Within r²SCAN+rVV10 on rev-vdW-DF2 geometries, an ordered monolayer of the phosphonic acid C6H7O3P (R-PO(OH)2 → RPO3* + H2, R = phenyl) on clean Cu(111) single-crystal surface (5.21 molecules per nm², 2 per cell) (remark: this kind of calculation missed its lab check; such changes were mostly too negative; includes a rearrangement of the surface; without spin, though the layer may be magnetic) is found to have a change in work function on coating of -0.90 eV.
An ordered monolayer of the carboxylic acid C13H26O2 (R-COOH → RCOO* + H*, R = dodecyl, H* on a surface anion) on α-Al<sub>2</sub>O<sub>3</sub> (surface orientation (0001), no adsorbates) (2.56 molecules per nm², 1 per cell) was studied in BEEF-vdW on rev-vdW-DF2 geometries (remark: this kind of calculation missed its lab check; such changes were mostly too negative), where its change in work function on coating (the step in the vacuum level, with no band bending) equals -0.15 eV.
Within rev-vdW-DF2, an ordered monolayer of the alkyne C14H26 (R-C≡CH → RCC* + ½ H2, R = dodecyl) on clean W(110) single-crystal surface (4.04 molecules per nm², 2 per cell) (remark: this kind of calculation missed its lab check; such changes were mostly too negative) is found to have a change in work function on coating of -1.12 eV.
Within r²SCAN+rVV10 on rev-vdW-DF2 geometries, an ordered monolayer of the thiol C2H6S (R-SH → RS* + H*, R = ethyl, H* on a surface anion) on bare monoclinic HfO2(-111) (4.58 molecules per nm², 2 per cell) (remark: this kind of calculation missed its lab check; such changes were mostly too negative; protons moved, so the layer isn't quite the equation's product) is found to have a change in work function on coating (the step in the vacuum level, with no band bending) of -0.93 eV.